Computed values

Compound & Symmetry & System & Method & Remark & Surface energy γ [J m-2] \\
\hline
orthorhombic W-Mo compound W6Mo & Fmmm & (0 1 0) slab, film thickness 8.9 Å & EAM (force field) & - & 2.5 \\
orthorhombic Ag-Cu compound Ag9Cu & Pmmm & (1 1 0) slab, film thickness 6.9 Å & r2SCAN & - & 0.9 \\
tetragonal Gd-Ag-Zn compound Gd2AgZn & P4/mmm & (1 1 0) slab, film thickness 5.1 Å & SevenNet-l3i5 (machine-learned potential) & - & 0.6 \\
tetragonal Ca-Pd-Ag compound Ca4PdAg & P4/mcc & (1 1 0) slab, film thickness 10.4 Å & HISS & doubtful: it includes the strain energy of another functional's geometry & 0.6 \\